Simulation summary

missing O atom near the interface of amorphous Al₂O₃ with amorphous InGaZn₄O₇, mixed Al/Ga/Zn coordination (1/1/2), 0.2 Å inside a-Al₂O₃ from interface 1 by HISS (remark: one site in one model; a metastable level in HSE06; a nearby site is lower; a lower state of another sort isn't counted; not converged with the cell's size; a lower structure may be missing; the same calculation in HSE06 missed its lab check) => +2/+1 CTL referenced to the VBM of amorphous InGaZn₄O₇ 3.36 eV
ionizing electron–SiH(OH)₃ collision producing SiH(OH)₂ + OH⁺ + 2e in the gas phase by CCSD(T)//ωB97X-D3(BJ) (remark: not checked against measurements) => reaction threshold energy from thermochemistry at 0 K 18.76 eV
a-Si₃N₄ slab terminated by NH₂ (4.3 nm⁻²) and NH (4.3 nm⁻²), reaction [C2H4S2]H* + HfCl4 → [C2H4S2]HfCl3* + HCl at a full inhibitor layer of 1,2-ethanedithiol (bound by ethanedithiol + NH2* → C2H5S2* + NH3; 3.4 per nm²), 1.16 nm² surface unit cell by r2SCAN+rVV10 (remark: one patch of a glass that a learned potential made; the reference layer relaxed to a lower form; the slab has a lower form) => H–Cl distance between the reacting atoms in the transition state 1.34 Å, Hf–S distance between the reacting atoms in the transition state 2.50 Å, S–H distance between the reacting atoms in the transition state 2.10 Å, Hf–Cl distance between the reacting atoms in the transition state 3.70 Å
wurtzite AlN, interstitial C (Cᵢ), charge +1, spin 1/2, about Cs symmetry, nucleus: C with 1 N at 1.24 Å and 2 Al at 1.95 to 1.96 Å, part of the defect, 1.24 Å from the atom with the most spin by HSE06 => ¹³C hyperfine tensor eigenvalue with the smallest absolute value -48.6 MHz, principal ¹³C hyperfine coupling constant of intermediate magnitude 50.0 MHz, largest-magnitude principal value of the ¹³C hyperfine tensor -54.9 MHz, core-polarization contribution to the ¹³C isotropic hyperfine coupling constant -35.6 MHz
the gas-phase reaction SiH3(NsBu2) + H2O → SiH3(OH) + HNsBu2 by PBE0-D3(BJ) => size of the imaginary frequency along the reaction coordinate at the transition state 1091 cm-1, O-H distance of the breaking bond at the TS 1.256 Å, Si-N distance of the breaking bond at the TS 1.859 Å, transition-state N-H bond length (bond being formed) 1.234 Å, transition-state Si-O bond length (bond being formed) 2.138 Å
fluorinated monoclinic ZrO2(-111), with 18.0 F per nm², reaction ZrBr2* + 2 F* → Zr vacancy + ZrF2Br2(g) at a top Zr atom (originally bonded to already come out onto the surface, 6.4 Å from its site, and has 6 F), in a rebuilt form of the surface, 1.33 nm² cell by rev-vdW-DF2//r2SCAN+rVV10 (remark: not checked against measurements; the surface has many rebuilt forms, and lower ones may exist; the surface is metastable, as it has a lower form) => etch product desorption energy 1.93 eV
γ-TiH [P4₂/mmc], cell and coordinates from the r²SCAN meta-GGA by HSE06 + Boltzmann transport with a constant mean free path (remark: the same calculation in r2SCAN missed its lab check; the lattice has imaginary phonons at 295 K in one or more functionals; a component's sign depends on the scattering that is assumed; so anisotropic that a polycrystal's value can lie far from the mean) => ordinary low-field Hall coefficient RH for B ∥ a at 295 K (negative for electrons) 1.30 ×10⁻¹⁰ m³/C, low-field ordinary Hall coefficient RH at 295 K for B ∥ c 5.77 ×10⁻¹⁰ m³/C, ordinary ⟨RH⟩ (295 K, B → 0, orientation average) 2.79 ×10⁻¹⁰ m³/C
amorphous In-Zn-O with In:Zn = 5:1, In atom (bonded to 6 O at 2.13 to 2.20 Å), pristine, quenched model 2 by LAK on r2SCAN geometries (remark: such values missed their lab check, which had only other elements; a learned potential made the glass) => ¹¹⁵In NMR quadrupolar coupling parameter C_Q -99 MHz
amorphous In-Ga-O with In:Ga = 2:1, O atom (bonded to 3 In; 2.68 Å from the defect) at an O vacancy holding one H (charge +1; as H on metal; the missing O was bonded to 3 In and 1 Ga; nearest metals In at 2.1 Å, Ga at 2.1 Å, In at 2.4 Å, In at 2.6 Å and In at 3.3 Å) by r2SCAN (remark: such values missed their lab check; a learned potential made the glass) => ¹⁷O QCC (C_Q) 4.55 MHz, asymmetry ηQ of the quadrupole coupling tensor 0.52
amorphous mixed oxide of indium, gallium and zinc in the atomic proportions 1:3:2, O atom (bonded to 1 In, 1 Ga and 2 Zn at 1.87 to 2.54 Å), pristine, quenched model 4 by LAK on r2SCAN geometries (remark: such values missed their lab check; a learned potential made the glass) => ¹⁷O QCC (C_Q) -3.70 MHz
isolated neutral Ne–Tl atom pair, zero of energy at infinitely separated atoms, lowest electronic state obtained by scalar-relativistic PBE0 (remark: not checked against measurements; lacks spin-orbit coupling, which matters here) => potential energy of interaction with the atoms 0.9 Å apart 162.1 eV, potential energy of interaction with the atoms 1 Å apart 105.2 eV, potential energy of interaction with the atoms 1.1 Å apart 68.93 eV, potential energy of interaction with the atoms 1.2 Å apart 44.50 eV, potential energy of interaction with the atoms 1.3 Å apart 28.86 eV, potential energy of interaction with the atoms 1.4 Å apart 18.86 eV
zinc blende AlN co-doped with 16.7% Be and 16.7% Hf on the cation sites, stress-free, Al₃₂Be₈Hf₈N₄₈ SQS supercell, one configuration by r2SCAN+rVV10 (remark: not checked against measurements) => a-axis length 4.406 Å
dried non-crystalline SiO₂ featuring exposed, strained Si sites and free OH groups at an areal density of 1.4 nm⁻², methylsilane adsorbed, 1.45 nm² surface unit cell by transition-state theory on rev-vdW-DF2//r2SCAN+rVV10 (remark: not checked against measurements; one patch of a glass that a learned potential made; the slab has a lower form) => Arrhenius activation energy of molecular desorption at 250 °C 0.27 eV, log10 k_des (k_des in s⁻¹) for desorption of the intact molecule at 150 °C 11.9, log10 k_des (k_des in s⁻¹) for desorption of the intact molecule at 250 °C 12.5, log10 k_des (k_des in s⁻¹) for desorption of the intact molecule at 350 °C 12.9
zincblende AlP, Sn incorporated on the P sublattice (Sn_{P}) by HSE06 (remark: not checked against measurements) => free-to-bound emission linewidth at 300 K (hole capture in charge state -1) 0.32 eV
transition state of the gas-phase ligand exchange Ir(acac)(cod) + Si2H6 → IrH(cod) + CH3C(O)CHC(CH3)OSiH2SiH3, singlet path, step 1 of 2; acac: acetylacetonate, cod: 1,5-cyclooctadiene by ωB97X-D3(BJ) => Si–O distance (bond formed in the reaction) 2.92 Å, Si-O Mayer bond order (bond formed by the reaction) 0.00
amorphous mixed oxide of indium, gallium and zinc in the atomic proportions 3:1:2, O atom (neighbours Zn at 1.95 Å (which has 4 O), Ga at 1.96 Å (5 O), Zn at 1.97 Å (4 O), Zn at 2.07 Å (4 O)), pristine, quenched model 7 by HSE06 ΔSCF on r2SCAN geometries (remark: not checked against measurements; a learned potential made the glass) => O 1s core-level shift (CLS) from the mean O binding energy in the pristine film 0.55 eV